1. MoO₂F₂ on Mo(110) with 10.7 preadsorbed CO per nm², supercell area of 1.12 nm²: rev-vdW-DF2 nearest-neighbour distance from adsorbate Mo to surface Mo 2.86 Å, closest O(ads)–Mo(surf) contact 2.04 Å, d_max(Mo-F) within the adsorbate 1.86 Å, d_max(Mo-O) within the adsorbate 2.06 Å